Ge (Fd-3m) with As on 0.781% of the Ge sites (3.4×10²⁰ cm⁻³), periodic array of neutral dopants, at the undoped r2SCAN lattice, no spin-orbit coupling, conduction band edge taken at L | r2SCAN meta-GGA (remark: not checked against measurements) | band velocity at EF normalised to the undoped value after correction for band folding by the dopant array 1.03 | Fermi-surface spectral weight of the unfolded band 96 % | proportion of the band's wavefunction weight on As sites at E = EF 5.0 % | contribution of the replaced host atom to the band at the Fermi surface before doping 0.8 %
bismuth-doped Si3Ge (P-4m2) containing 2.5×10²⁰ cm⁻³ of substitutional Bi_Si (0.694% of that sublattice), ordered alloy, periodic array of neutral dopants, site beside 2 Si and 2 Ge, at the undoped r2SCAN lattice, site symmetry mm2, no spin-orbit coupling | TASK on r²SCAN geometries (remark: not checked against measurements; another form is close in energy, and other methods may prefer it) | band velocity at EF normalised to the undoped value after correction for band folding by the dopant array 0.98 | Fermi-surface spectral weight of the unfolded band 95 % | proportion of the band's wavefunction weight on Bi sites at E = EF 1.8 % | contribution of the replaced host atom to the band at the Fermi surface before doping 0.5 %
ZnO (P63mc) with Ca on 6.25% of the Zn sites (2.6×10²¹ cm⁻³), periodic array of neutral dopants, at the undoped r2SCAN lattice, no spin-orbit coupling | TASK on r²SCAN geometries (remark: not checked against measurements) | CB group velocity divided by that of the pristine host, corrected for supercell folding and taken at the level one electron per impurity atom would reach 1.01 | Bloch spectral weight of the unfolded CB where EF would lie if each dopant donated one electron 93 % | Ca-projected weight of the conduction band at the EF expected for one electron per dopant 0.6 % | host CB weight on the substitution site before doping (at EF for one electron per dopant) 2.7 %
R3m-structured InGaZnO4 with 7.7×10²⁰ Zr atoms per cubic centimeter in place of 6.25% of its Zn atoms, Ga/Zn layer-ordered crystal, periodic neutral dopants, pristine r2SCAN cell, no SOC | TASK on r²SCAN geometries (remark: not checked against measurements) | band velocity at EF normalised to the undoped value after correction for band folding by the dopant array 1 | Fermi-surface spectral weight of the unfolded band 98 % | proportion of the band's wavefunction weight on Zr sites at E = EF 0.5 % | contribution of the replaced host atom to the band at the Fermi surface before doping 0.5 %
InGaZnO4 (R3m) with Ta on 25% of the Zn sites (3.1×10²¹ cm⁻³), crystal with Ga and Zn in separate layers, periodic array of neutral dopants, at the undoped r2SCAN lattice, site symmetry m, no spin-orbit coupling | r2SCAN meta-GGA (remark: not checked against measurements; another form is close in energy, and other methods may prefer it) | band velocity at EF normalised to the undoped value after correction for band folding by the dopant array 0.96 | Fermi-surface spectral weight of the unfolded band 82 % | proportion of the band's wavefunction weight on Ta sites at E = EF 6.7 % | contribution of the replaced host atom to the band at the Fermi surface before doping 1.9 %
InP:Mg (F-43m, [Mg] = 1.2×10²¹ cm⁻³, 6.25% of the In sublattice), without spin-orbit coupling, r2SCAN+rVV10 cell size and shape kept as before doping, periodically spaced neutral dopants | LAK on r²SCAN geometries (remark: not checked against measurements) | band velocity at EF normalised to the undoped value after correction for band folding by the dopant array 0.94 | Fermi-surface spectral weight of the unfolded band 95 % | proportion of the band's wavefunction weight on Mg sites at E = EF 0.7 % | contribution of the replaced host atom to the band at the Fermi surface before doping 1.7 %
2H-WS2 (P63/mmc) with Ta on 3.12% of the W sites (5.7×10²⁰ cm⁻³), bulk layered crystal, periodic array of neutral dopants, at the undoped r2SCAN+rVV10 lattice, no spin-orbit coupling | r²SCAN on r²SCAN+rVV10 geometries (remark: not checked against measurements) | band velocity at EF normalised to the undoped value after correction for band folding by the dopant array 0.98 | Fermi-surface spectral weight of the unfolded band 84 % | proportion of the band's wavefunction weight on Ta sites at E = EF 5.3 % | contribution of the replaced host atom to the band at the Fermi surface before doping 2.1 %
3C-SiC:P (F-43m, [P] = 1.5×10²¹ cm⁻³, 3.12% of Si sites), periodic dopants in the neutral charge state, lattice vectors of the r2SCAN-relaxed undoped host, spin-orbit effects omitted | r2SCAN meta-GGA (remark: not checked against measurements) | band velocity at EF normalised to the undoped value after correction for band folding by the dopant array 0.99 | Fermi-surface spectral weight of the unfolded band 97 % | proportion of the band's wavefunction weight on P sites at E = EF 5.6 % | contribution of the replaced host atom to the band at the Fermi surface before doping 2.3 %
GaN in the P63mc structure containing 6.1×10²⁰ tin impurities per cubic centimeter on 1.39% of the gallium lattice positions, periodic dopants in the neutral charge state, lattice vectors of the r2SCAN-relaxed undoped host, spin-orbit effects omitted | r2SCAN meta-GGA (remark: not checked against measurements) | band velocity at EF normalised to the undoped value after correction for band folding by the dopant array 0.95 | Fermi-surface spectral weight of the unfolded band 87 % | proportion of the band's wavefunction weight on Sn sites at E = EF 4.5 % | contribution of the replaced host atom to the band at the Fermi surface before doping 0.5 %
GaAs (F-43m) with C on 6.25% of the As sites (1.4×10²¹ cm⁻³), periodic array of neutral dopants, at the undoped r2SCAN lattice, no spin-orbit coupling | TASK on r²SCAN geometries (remark: not checked against measurements) | band velocity at EF normalised to the undoped value after correction for band folding by the dopant array 0.96 | Fermi-surface spectral weight of the unfolded band 93 % | proportion of the band's wavefunction weight on C sites at E = EF 2.4 % | contribution of the replaced host atom to the band at the Fermi surface before doping 4.5 %
β-Ga2O3 (C2/m) with 4.17% B occupancy of the Ga sublattice (N_B = 1.6×10²¹ cm⁻³), r2SCAN cell dimensions of the dopant-free crystal, periodic neutral dopants on 4-coordinate sites with O ligands, local point group m, spin-orbit effects excluded | TASK on r²SCAN geometries (remark: not checked against measurements; another form is close in energy, and other methods may prefer it) | CB group velocity divided by that of the pristine host, corrected for supercell folding and taken at the level one electron per impurity atom would reach 0.98 | Bloch spectral weight of the unfolded CB where EF would lie if each dopant donated one electron 93 % | B-projected weight of the conduction band at the EF expected for one electron per dopant 0.5 % | host CB weight on the substitution site before doping (at EF for one electron per dopant) 2.2 %
selenium-doped SnO2 (space group P42/mnm) with 2.08% of the oxygen substituted (1.1×10²¹ dopant atoms/cm³), periodic array of neutral dopants, at the undoped r2SCAN lattice, site symmetry m, no spin-orbit coupling | HSE06 on r²SCAN geometries (remark: not checked against measurements; another form is close in energy, and other methods may prefer it) | CB group velocity divided by that of the pristine host, corrected for supercell folding and taken at the level one electron per impurity atom would reach 1 | Bloch spectral weight of the unfolded CB where EF would lie if each dopant donated one electron 94 % | Se-projected weight of the conduction band at the EF expected for one electron per dopant 2.0 % | host CB weight on the substitution site before doping (at EF for one electron per dopant) 0.9 %
SiGe:Bi (F-43m, [Bi] = 1.5×10²¹ cm⁻³, 6.25% of the Ge sublattice), ordered alloy phase, periodic dopants in the neutral charge state, undoped r2SCAN lattice vectors, spin-orbit effects omitted | LAK on r²SCAN geometries (remark: not checked against measurements) | band velocity at EF normalised to the undoped value after correction for band folding by the dopant array 1.01 | Fermi-surface spectral weight of the unfolded band 78 % | proportion of the band's wavefunction weight on Bi sites at E = EF 11 % | contribution of the replaced host atom to the band at the Fermi surface before doping 3.3 %
Ge (Fd-3m) substitutionally doped with 1.4×10²¹ cm⁻³ Sn (3.12 at.%), periodic dopants in the neutral charge state, undoped r2SCAN lattice vectors, spin-orbit effects omitted, bottom of the conduction band taken at L | r2SCAN meta-GGA (remark: not checked against measurements) | CB group velocity divided by that of the pristine host, corrected for supercell folding and taken at the level one electron per impurity atom would reach 1 | Bloch spectral weight of the unfolded CB where EF would lie if each dopant donated one electron 98 % | Sn-projected weight of the conduction band at the EF expected for one electron per dopant 2.8 % | host CB weight on the substitution site before doping (at EF for one electron per dopant) 3.1 %
heavily doped Ge (Fd-3m) with Ga substituting for 0.781% of the host atoms (3.4×10²⁰ cm⁻³), periodic dopants in the neutral charge state, undoped r2SCAN lattice vectors, spin-orbit effects omitted, bottom of the conduction band taken at L | TASK on r²SCAN geometries (remark: not checked against measurements) | band velocity at EF normalised to the undoped value after correction for band folding by the dopant array 0.99 | Fermi-surface spectral weight of the unfolded band 97 % | proportion of the band's wavefunction weight on Ga sites at E = EF 1.6 % | contribution of the replaced host atom to the band at the Fermi surface before doping 0.8 %
InGaZnO4:Zr (R3m, 25% substitution on the Ga site, [Zr] = 3.1×10²¹ cm⁻³), Ga/Zn layer-ordered crystal, periodic neutral dopants, pristine r2SCAN cell, no SOC | HSE06 on r²SCAN geometries (remark: not checked against measurements) | band velocity at EF normalised to the undoped value after correction for band folding by the dopant array 1.07 | Fermi-surface spectral weight of the unfolded band 90 % | proportion of the band's wavefunction weight on Zr sites at E = EF 1.7 % | contribution of the replaced host atom to the band at the Fermi surface before doping 4.3 %
InGaZnO4 (R3m) with Si on 6.25% of the Ga sites (7.7×10²⁰ cm⁻³), crystal with Ga and Zn in separate layers, periodic array of neutral dopants, at the undoped r2SCAN lattice, no spin-orbit coupling | TASK on r²SCAN geometries (remark: not checked against measurements) | band velocity at EF normalised to the undoped value after correction for band folding by the dopant array 1 | Fermi-surface spectral weight of the unfolded band 99 % | proportion of the band's wavefunction weight on Si sites at E = EF 0.5 % | contribution of the replaced host atom to the band at the Fermi surface before doping 1.1 %
InGaZnO4 (R3m) with W on 11.1% of the Ga sites (1.4×10²¹ cm⁻³), crystal with Ga and Zn in separate layers, periodic array of neutral dopants, at the undoped r2SCAN lattice, site symmetry m, no spin-orbit coupling | r2SCAN meta-GGA (remark: not checked against measurements; another form is close in energy, and other methods may prefer it) | band velocity at EF normalised to the undoped value after correction for band folding by the dopant array 0.97 | Fermi-surface spectral weight of the unfolded band 94 % | proportion of the band's wavefunction weight on W sites at E = EF 3.6 % | contribution of the replaced host atom to the band at the Fermi surface before doping 1.8 %
Br-doped 2H-WS2 (P63/mmc) with 2.08% of S sites substituted (7.7×10²⁰ cm⁻³), layered bulk, periodic dopants (q = 0), undoped r2SCAN+rVV10 cell, w/o SOC | r²SCAN on r²SCAN+rVV10 geometries (remark: not checked against measurements; its carriers are neither clearly free nor bound) | CB group velocity divided by that of the pristine host, corrected for supercell folding and taken at the level one electron per impurity atom would reach 0.98 | Bloch spectral weight of the unfolded CB where EF would lie if each dopant donated one electron 86 % | Br-projected weight of the conduction band at the EF expected for one electron per dopant 1.5 % | host CB weight on the substitution site before doping (at EF for one electron per dopant) 0.5 %
3C-SiC:P (F-43m, [P] = 3.0×10²¹ cm⁻³, 6.25% of C sites), periodic dopants in the neutral charge state, lattice vectors of the r2SCAN-relaxed undoped host, spin-orbit effects omitted | TASK on r²SCAN geometries (remark: not checked against measurements) | band velocity at EF normalised to the undoped value after correction for band folding by the dopant array 1.01 | Fermi-surface spectral weight of the unfolded band 88 % | proportion of the band's wavefunction weight on P sites at E = EF 5.4 % | contribution of the replaced host atom to the band at the Fermi surface before doping 1.6 %
3C-SiC:Sb (F-43m, [Sb] = 1.8×10²¹ cm⁻³, 3.7% of C sites), periodic dopants in the neutral charge state, lattice vectors of the r2SCAN-relaxed undoped host, spin-orbit effects omitted | LAK on r²SCAN geometries (remark: not checked against measurements) | band velocity at EF normalised to the undoped value after correction for band folding by the dopant array 1 | Fermi-surface spectral weight of the unfolded band 77 % | proportion of the band's wavefunction weight on Sb sites at E = EF 5.7 % | contribution of the replaced host atom to the band at the Fermi surface before doping 1.1 %
V-doped 2H-WSe2 (P63/mmc) with 3.12% of W sites substituted (5.0×10²⁰ cm⁻³), layered bulk, periodic dopants (q = 0), undoped r2SCAN+rVV10 cell, w/o SOC | LAK on r²SCAN+rVV10 geometries (remark: not checked against measurements) | band velocity at EF normalised to the undoped value after correction for band folding by the dopant array 0.94 | Fermi-surface spectral weight of the unfolded band 76 % | proportion of the band's wavefunction weight on V sites at E = EF 13 % | contribution of the replaced host atom to the band at the Fermi surface before doping 2.3 %
InAs (F-43m) with C on 1.56% of the In sites (2.8×10²⁰ cm⁻³), periodic array of neutral dopants, at the undoped r2SCAN+rVV10 lattice, no spin-orbit coupling | TASK on r²SCAN geometries (remark: not checked against measurements; its carriers are neither clearly free nor bound) | CB group velocity divided by that of the pristine host, corrected for supercell folding and taken at the level one electron per impurity atom would reach 0.89 | Bloch spectral weight of the unfolded CB where EF would lie if each dopant donated one electron 77 % | C-projected weight of the conduction band at the EF expected for one electron per dopant 2.1 % | host CB weight on the substitution site before doping (at EF for one electron per dopant) 0.9 %
InAs:Bi (F-43m, [Bi] = 1.1×10²¹ cm⁻³, 6.25% of the As sublattice), without spin-orbit coupling, r2SCAN+rVV10 cell size and shape kept as before doping, periodically spaced neutral dopants | TASK on r²SCAN geometries (remark: not checked against measurements) | CB group velocity divided by that of the pristine host, corrected for supercell folding and taken at the level one electron per impurity atom would reach 1.01 | Bloch spectral weight of the unfolded CB where EF would lie if each dopant donated one electron 96 % | Bi-projected weight of the conduction band at the EF expected for one electron per dopant 2.5 % | host CB weight on the substitution site before doping (at EF for one electron per dopant) 3.1 %